Computed values

1. α-cristobalite SiO2(101) surface with 4.9 single silanol groups per nm², C atom (in a molecule with no bond to the surface; bonded to 3 H and Si; one of 6 alike) of intact adsorbed SiMe3(NHSiMe3), adsorbed at a surface density of 0.61 × 10¹⁴ per cm²: r2SCAN+rVV10 C–H bond length 1.09 Å, C–Si bond length 1.86 Å, height relative to the topmost heavy atom of the surface before adsorption 1.7 Å
2. hydroxyl-covered monoclinic HfO2(-111) with OH densities of 2.3 nm⁻² (terminal) and 2.3 nm⁻² (bridging), C atom (bonded to 2 H, C and P) of intact adsorbed BuPO3H2, adsorbed at a surface density of 0.76 × 10¹⁴ per cm²: r2SCAN+rVV10 (remark: at best metastable, as a reacted form is lower) C–H bond length 1.09 Å, C-C bond distance 1.54 Å, C–P bond length 1.79 Å, height relative to the topmost heavy atom of the surface before adsorption 3.0 Å
3. pristine CoSi2(111) terminated by a complete Si–Co–Si triple layer, C atom (bonded to H, 2 C and Co; one of 5 alike) of intact adsorbed CoCp(CO)2, adsorbed at a surface density of 0.91 × 10¹⁴ per cm²: r2SCAN+rVV10 (remark: partly dissociated, with a bond stretched by over 18%) C–H bond length 1.08 Å, smallest bond length d(C–C) 1.41 Å, longest C–C bond length 1.42 Å, C–Co bond length 2.14 Å, height relative to the topmost heavy atom of the surface before adsorption 3.7 Å
4. clean TiN(100), C atom (bonded to 2 H, O and C) of intact adsorbed BuOH, adsorbed at a surface density of 0.86 × 10¹⁴ per cm²: r2SCAN+rVV10 C–H bond length 1.10 Å, C–O bond length 1.44 Å, C-C bond distance 1.51 Å, height relative to the topmost heavy atom of the surface before adsorption 3.1 Å